Relaxed structures from a DFT study of a free-standing (101) film of 8 cation layers cut from polar orthorhombic (Pca21) HfO2; polar axis c, 1×2 cell, with 3 × (OH⁻ added on the positive face and H⁺ added on the negative face) per 73 Å² cell

They can include metastable forms, forms that only their symmetry keeps from distorting, and reference structures, such as a clean host or a free molecule. Many lattices were held, and may come from another functional. Learned potentials proposed many of the starting structures, and made any amorphous part.

A film (6 H, 32 Hf and 67 O atoms), relaxed in r2SCAN+rVV10:
105
Lattice="5.0147 0 0 0 14.5163 0 0 0 31.9" pbc="T T F"
H 1.65 4.171 7.01
O 1.095 4.059 7.78
H 4.75 7.07 7.863
H 4.911 1.341 7.969
O 0.332 7.651 8.336
O 0.148 0.604 8.528
O 2.58 12.986 9.643
Hf 1.346 4.082 9.724
O 2.66 5.761 9.697
O 2.311 2.121 9.821
O 2.284 9.438 9.76
Hf 1.485 7.471 9.909
Hf 1.383 11.33 9.888
Hf 1.434 0.255 9.959
O 4.514 10.856 10.102
O 4.496 3.662 10.256
O 0.442 5.974 10.787
O 0.415 13.172 10.794
Hf 3.64 2.268 11.448
Hf 3.683 9.51 11.419
O 0.442 8.542 11.543
O 2.798 0.197 11.618
O 0.411 1.243 11.602
O 2.203 3.875 11.64
Hf 3.694 5.502 11.573
O 2.846 7.495 11.587
O 2.208 11.164 11.649
Hf 3.68 12.807 11.621
O 4.542 11.189 12.676
O 4.519 3.979 12.799
Hf 1.355 0.321 13.241
Hf 1.373 7.569 13.172
O 2.732 9.299 13.337
O 2.738 2.005 13.375
O 2.277 5.614 13.386
O 4.629 6.622 13.422
O 2.272 12.866 13.434
O 4.616 13.835 13.44
Hf 1.345 3.709 13.537
Hf 1.318 10.962 13.57
O 0.424 9.217 14.311
O 0.421 1.965 14.351
Hf 3.709 5.673 14.961
Hf 3.67 12.961 15.029
O 2.305 7.39 15.119
O 2.29 0.15 15.194
Hf 3.673 9.045 15.238
Hf 3.679 1.797 15.298
O 2.747 3.682 15.261
O 0.459 4.713 15.309
O 2.736 10.955 15.261
O 0.406 11.929 15.274
O 4.626 0.085 16.149
O 4.616 7.341 16.107
Hf 1.391 3.803 16.896
Hf 1.361 11.066 16.881
O 2.785 5.513 16.958
Hf 1.378 7.149 17.001
O 2.268 9.062 17.017
O 4.632 9.999 16.992
O 2.739 12.784 16.995
O 2.308 1.813 17.118
O 4.647 2.778 17.074
Hf 1.357 14.435 17.126
O 0.408 12.699 17.943
O 0.464 5.479 17.956
Hf 3.668 9.2 18.582
Hf 3.708 1.933 18.711
O 2.79 7.215 18.826
O 0.393 8.093 18.771
O 2.313 10.882 18.797
O 0.386 0.824 18.88
O 2.324 3.695 18.855
Hf 3.719 5.297 18.866
Hf 3.678 12.53 18.904
O 2.761 14.428 18.929
O 4.656 10.744 19.675
O 4.669 3.596 19.763
Hf 1.322 7.33 20.318
Hf 1.384 0.049 20.53
O 2.678 1.795 20.589
O 4.678 6.171 20.635
O 2.761 9.039 20.613
O 2.234 5.46 20.741
O 2.254 12.562 20.694
O 4.691 13.354 20.686
Hf 1.407 3.44 20.811
Hf 1.305 10.702 20.837
O 0.362 1.686 21.537
O 0.527 8.751 21.547
Hf 3.661 5.477 22.201
Hf 3.772 9.239 22.322
Hf 3.637 12.672 22.255
O 2.878 3.54 22.414
O 4.96 11.107 22.357
O 2.391 14.461 22.432
Hf 3.682 1.586 22.553
O 0.416 4.48 22.589
O 2.54 10.828 22.611
O 3.348 7.33 22.937
H 0.338 3.831 23.32
O 4.64 14.149 23.382
H 0.597 14.166 23.411
O 4.362 2.377 24.279
H 4.836 1.808 24.89
